r²SCAN gives Mo10B4AsP (#97) (-2% uniaxial strain along [100]) a unit-cell edge length c of 11.27 angstrom, a volumetric mass density of 9.198 g cm⁻³, a mean nearest-neighbour distance of 2.260 angstrom, a min. As–1NN distance of 2.574 angstrom, a longest As bond length in the first coordination shell of 2.811 angstrom and an avg. transverse strain ε_T of 0.693 %.